Simulation summary

DFT-r2SCAN run on a-InGaZnO4 (low density, 5.53 g/cc), O atom (neighbours Zn at 1.88 Å (which has 3 O), Ga at 1.89 Å (4 O), Zn at 2.07 Å (4 O), Zn at 2.09 Å (4 O); 2.21 Å from the defect) at an O vacancy (charge +2; the missing O was bonded to 2 Ga and 3 Zn; nearest metals Zn at 2.1 Å, Ga at 2.2 Å, Zn at 2.4 Å, Zn at 2.4 Å and Ga at 2.8 Å) (remark: not checked against measurements; a learned potential made the glass; includes a lasting rearrangement of the glass; without the cell's charged background, about 0.2 eV higher per unit of positive charge; with the core hole its sign may differ) finished: ΔEB(O 1s, initial state) with respect to the pristine-film O average = 1.12 eV, O 1s binding energy shift without final-state effects, relative to the same atom in the absence of the defect = 0.94 eV
PBEsol + Landauer transport run on Σ15 (5-12)[11-2] symmetric tilt grain boundary in bcc Mo (remark: the same calculation in r2SCAN missed its lab check) finished: area-specific resistance = 0.874 fΩ m², mean probability of electron backscattering at the interface = 52.4 %, Landauer conductance per unit area = 0.5997 ×10¹⁵ S/m²
DFT-PBEsol run on a single Ag adatom on Ag(111) under 3% of biaxial tension (remark: the same calculation in r2SCAN+rVV10 missed its lab check on metal adatoms) finished: adsorption energy referenced to the isolated gas-phase atom (negative if bound) = -2.314 eV
HSE06-D3(BJ)//r2SCAN+rVV10 run on amorphous Al2O3 with 7.2 OH per nm², dicarbonyl(methylcyclopentadienyl)(nitrosyl)molybdenum adsorbed on a full inhibitor layer of aniline (bound by aniline + OH* → C6H6N* + H2O; 4.5 per nm²), less one molecule per cell,, 1.11 nm² cell (remark: not checked against measurements; one patch of a glass that a learned potential made; the slab has a lower form) finished: adsorption energy for molecular (undissociated) adsorption, negative if favorable = -0.68 eV
LAK on r2SCAN geometries run on a-In–Ga–Zn–O with cation ratio In:Ga:Zn = 3:1:2, O atom (bonded to 1 In, 1 Ga and 2 Zn; 3.52 Å from the defect) at interstitial H (charge +1; as a hydroxyl; nearest metals Zn at 2.3 Å, Zn at 2.5 Å, Zn at 2.5 Å, In at 2.6 Å and In at 2.7 Å) (remark: such values missed their lab check; a learned potential made the glass; the sign means little, as η is near 1) finished: C_Q(¹⁷O) = -2.49 MHz
DFT-r2SCAN run on amorphous form of Ga2O3, O atom (bonded to 3 Ga; 2.73 Å from the defect) at an O vacancy (charge 0; the missing O was bonded to 3 Ga; nearest metals Ga at 1.6 Å, Ga at 1.6 Å, Ga at 3.0 Å, Ga at 3.1 Å and Ga at 3.8 Å) (remark: not checked against measurements; a learned potential made the glass; with the core hole its sign may differ) finished: ΔEB(O 1s, initial state) with respect to the pristine-film O average = -0.08 eV, O 1s binding energy shift without final-state effects, relative to the same atom in the absence of the defect = 0.01 eV
DFT-r2SCAN run on a-In–Ga–Zn–O with cation ratio In:Ga:Zn = 1:2:1, O atom (bonded to 2 In and 1 Ga; 3.23 Å from the defect) at an O vacancy (charge 0; the missing O was bonded to 1 In and 2 Ga; nearest metals Ga at 1.4 Å, In at 1.7 Å, Ga at 2.9 Å, Zn at 3.3 Å and Ga at 3.4 Å) (remark: not checked against measurements; a learned potential made the glass; with the core hole its sign may differ) finished: ΔEB(O 1s, initial state) with respect to the pristine-film O average = -0.69 eV, O 1s binding energy shift without final-state effects, relative to the same atom in the absence of the defect = -0.19 eV
r2SCAN with semicore states run on a-In–Ga–Zn–O with cation ratio In:Ga:Zn = 1:4:1, O atom (bonded to 2 In and 1 Ga at 1.89 to 2.16 Å), melt-quench model no. 2, without defects (remark: such values missed their lab check; a learned potential made the glass) finished: C_Q(¹⁷O) = 5.27 MHz
rev-vdW-DF2 run on H-terminated 4H-SiC(0001) (one H per surface Si atom), band of the Hf-Cl stretch of Cl bonded to Hf (mixed with the motion of the slab's own bonds; 2 modes per cell) at the reacting site after the step Si-H* + HfCl4 → Si-HfCl3* + HCl, in-plane cell area of 1.0 nm² (remark: not checked against measurements; the product may have lower forms; less sure, as it couples to atoms that were held) finished: out-of-plane IR intensity per cell = 17 km/mol
scalar-relativistic CCSD(T) run on an isolated pair of neutral Br and Y atoms, lowest electronic state found, relative to the separate atoms (remark: not checked against measurements) finished: V(r = 1.5 Å) = 25.08 eV, V(r = 1.6 Å) = 15.67 eV, V(r = 1.8 Å) = 4.386 eV, V(r = 2 Å) = -1.134 eV, V(r = 2.2 Å) = -3.652 eV
a collision-limit estimate on ωB97M-V//PBE0-D3(BJ) with Lindemann falloff run on gas-phase reaction RhCp(CO)2 → Rh(CO)2 + Cp (remark: not checked against measurements; unsure, as CCSD(T) disagrees) finished: log₁₀ kub (s⁻¹), upper bound at T = 300 °C and p(N2) = 100 Pa = -13.1
optB88-vdW//rev-vdW-DF2 run on surface reaction MoOI_ads → MoO_ads + I_ads on tetragonal MoSi2(110) terminated by both Mo and Si atoms (remark: the same calculation in rev-vdW-DF2 missed its lab check; the saddle has no imaginary mode on a rigid slab) finished: energy barrier for the surface reaction from the adsorbed initial state = 1.49 eV
HSE06 on r2SCAN geometries run on a-In–Ga–Zn–O with cation ratio In:Ga:Zn = 2:1:3, O atom (bonded to 1 In, 1 Ga and 2 Zn; 2.56 Å from the defect) at interstitial H (charge -1; as H on metal; nearest metals Ga at 1.6 Å, Ga at 2.0 Å, Zn at 2.6 Å, Zn at 3.1 Å and In at 3.3 Å) (remark: such values missed their lab check; a learned potential made the glass; usually not the lowest form at this charge) finished: C_Q(¹⁷O) = -3.13 MHz
DFT-r2SCAN run on BN [F-43m], Si on N's site at the coherent twin boundary on (111), a rotation twin, charge -1 finished: Q_Bader(Si), site nearest the fault plane = 2.65 e, nearest-neighbour distance of Si at the site closest to the fault plane = 1.786 Å, QTAIM charge of Si at a site remote from the fault = 2.67 e, nearest-neighbor distance of Si far from the fault = 1.785 Å
r2SCAN+rVV10 run on SiMe3(NEt2) adsorbed on bare Cu(111), adsorbed as the whole molecule, 1.14 per square nanometre (remark: this method missed its lab check) finished: Ead (negative values indicate attraction to the surface) = -0.90 eV
r2SCAN ΔSCF on r2SCAN+rVV10 geometries run on bare monoclinic ZrO2(-111), surface Zr atom (bonded to 6 O, and to O of the adsorbate; 0.8 Å below the adsorbate-free surface's top heavy atom; one of 2 alike) beside intact adsorbed HCOOH, coverage 0.75 per nm² (remark: its lab check passed, but had no case like this; at best metastable, as a reacted form is lower; less sure for a transition metal in a compound) finished: EB(Zr 3d5/2) − EB(substrate Zr 3d5/2) = -0.08 eV, initial-state term of ΔEB(Zr 3d5/2) relative to the substrate line = -0.26 eV, Zr 3d5/2 final-state shift vs. the substrate line = 0.18 eV
r2SCAN+rVV10 run on Sn(NMe2)4 adsorbed on hydroxylated bixbyite Y2O3(111), with 3.1 bridging OH per nm², coverage 0.52 per nm², intact (remark: not checked against measurements) finished: Ead (negative values indicate attraction to the surface) = -2.27 eV
scalar-relativistic Hartree-Fock run on single gas-phase pair of neutral Sr and Os atoms, zero of energy at infinitely separated atoms, lowest electronic state obtained (remark: not checked against measurements) finished: V(r = 0.35 Å) = 9783.4 eV, V(r = 0.4 Å) = 6732.2 eV, V(r = 0.45 Å) = 4739.4 eV, V(r = 0.5 Å) = 3358.3 eV, V(r = 0.6 Å) = 1775.1 eV, V(r = 0.7 Å) = 1020.0 eV
rev-vdW-DF2 run on Si-terminated IrSi(011) slab (axes b < a < c) carrying adsorbed P2 (remark: this method missed its lab check) finished: formation energy (reference species: PH3(g), H2(g)) = -2.15 eV
ωB97M-V/C-PCM//B3LYP-D4 run on Si–O bond cleavage in Si(OH)3-OSiH3 (a cluster model of SiO2) by aqueous NH2OH attacking through its O atom, 1 M etchant, 3 more waters treated explicitly, associative channel (remark: this method missed its lab check) finished: Gibbs free energy of the reactant complex relative to the separated reactants at 25 °C = 14.3 kJ mol⁻¹, G(TS1) − G(separated reactants) for Si–O formation at 25 °C = 48.2 kJ mol⁻¹, Gibbs free energy of the first intermediate (adduct) relative to the separated reactants at 25 °C = 40.2 kJ mol⁻¹, relative free energy at 25 °C of the adduct formed as the second intermediate, with the sum of the isolated reactants set to zero = 87.4 kJ mol⁻¹, ΔGPC relative to isolated reactants (T = 25 °C) = 43.5 kJ mol⁻¹
LC-ωPBE-D3(BJ)/SMD//B3LYP-D4 run on Si–O scission by OH⁻(aq) at the SiF2-O linkage of the ring cluster SiF2O(SiH2O) representing strained SiO2, 1 M etchant, 3 more waters treated explicitly, associative channel (remark: this method missed its lab check) finished: Gibbs free energy of the reactant complex relative to the separated reactants at 25 °C = 38.5 kJ mol⁻¹, Gibbs free energy of the intermediate (adduct) relative to the separated reactants at 25 °C = -116.7 kJ mol⁻¹, ΔG of TS2 vs. separated reactants (Si–O cleavage, 25 °C) = -108.2 kJ mol⁻¹, ΔGPC relative to isolated reactants (T = 25 °C) = -174.0 kJ mol⁻¹
HISS run on interstitial H near the interface of amorphous HfO2 on amorphous SiO2, 0.7 Å into the amorphous SiO2 from interface 2, bonded to 1 O at charge +1, bonded to 1 Hf at charge -1 (remark: one site in one model; shallow levels aren't counted; its depth differs with its charge) finished: stable charge state at the VBM of amorphous HfO2 = 1 e, equilibrium defect charge in the n-type limit, EF = EC of amorphous HfO2 = -1 e
rev-vdW-DF2//r2SCAN+rVV10 run on Al(111) with 0.9×10¹⁴ Cl/cm² on its terrace, etch step *AlCl + *Cl → AlCl2(g) (the Al is an adatom, and takes Cl from the terrace), surface area of 1.10 nm² per cell (remark: not checked against measurements; the open-shell product is less sure) finished: ΔEr for forming the separated products = 1.88 eV, product desorption energy = 2.17 eV
DFT-r2SCAN run on diffusion of the Ni self-interstitial along the metastable form of the coincidence interface of Si-terminated NiSi2(111) with N-terminated TiN(111), matched at 7:12 surface cells, rotated by 10.9°, TiN strained by -2.8% and -2.8% (remark: this method missed its lab check; an idealized interface; the defect's lowest form includes an antisite, and might come apart; the clean interface may be only metastable) finished: point-defect segregation energy from bulk NiSi2 (negative if exothermic) = -2.05 eV